oxygen vacancy with 2 incorporated fluorine atoms near the interface of amorphous Al2O3 on amorphous InGaZn4O7, 6.4 Å into the amorphous InGaZn4O7 from interface 1 | HSE (remark: one site in one model; a lower structure may be missing; not checked against measurements) | EB (bound if positive) relative to 2 separate interstitial F atoms at 7.0 Å in a-InGaZn4O7, for EF = E_VBM(a-InGaZn4O7): 1.44 eV | energy gained by binding 2 separate interstitial F atoms from 7.0 Å into a-InGaZn4O7 (positive if bound), EF at the middle of the a-InGaZn4O7 band gap: 1.44 eV